| compound | symmetry | system | method | remark | result |
|---|---|---|---|---|---|
| CuRh2Sn2 | Pmma | neutral Sn_i defect, 30-atom cell, from the pure elements | hybrid DFT (HSE06) | doubtful: it includes the strain energy of another functional's geometry | formation enthalpy 0.69 eV |
| SrAl2 | P6/mmm | (11-20) facet, 11.6 Å film | DFT (r2SCAN) | doubtful: it includes the strain energy of another functional's geometry | surface energy γ 1.08 J/m² |
| Sr2PtNiO6 | R-3 | (11-20) facet, 5.6 Å film | DFT (r2SCAN) | - | surface energy γ 1.03 J/m² |
| Mg3Y3PtSi2 | P-62m | (10-10) facet, 12.4 Å film | hybrid DFT (HSE06) | - | workfunction 2.87 eV |
| CV2 | P-3m1 | O substituting for C, 1 in 9 | DFT (PBEsol) | - | energy of substitution -2.67 eV |
| epsilon-oxovanadium(V) phosphate | Cc | Si_P defect, 1 in 4 | DFT (r2SCAN) | - | a-axis lattice constant 7.261 angstrom; unit-cell edge length b 7.009 angstrom; lattice parameter c 7.288 angstrom; avg. dopant–NN distance (4 neighbors) 1.620 angstrom; volume change per atom 1.841 % |
| ullmannite-type IrBiS | - | - | hybrid DFT (HSE06) | - | G_Hill 88.79 GPa; E_VRH 221.2 GPa; C11 291.2 GPa; C12 71.62 GPa; C44 77.02 GPa; Hill-averaged Poisson ratio 0.245 |
| AgCuZn2 | I-4m2 | (100) surface, 5.6 Å film | r2SCAN+SOC | - | electronic DOS in a window of about ±0.2 eV centered on the Fermi energy 0.287 states/eV per atom |
| Mn3PtNi4 | C2/m | - | DFT (PBEsol) | - | net spin moment 1.54 Bohr magnetons per atom |
| Ca2SnTe3 | Immm | (010) facet, 9.5 Å film | hybrid DFT (HSE06) | - | ionization potential (IP) 4.79 eV |
| RhAg3Zn4 | P4/mmm | - | r2SCAN+D3(BJ)-ATM | - | computed energy gap 0.00 eV |
| Fe5Co3Pd2 | P4/mmm | (101) facet, 5.4 Å film | PET-OMat-S (machine-learned potential) | - | surface energy γ 2.18 J/m² |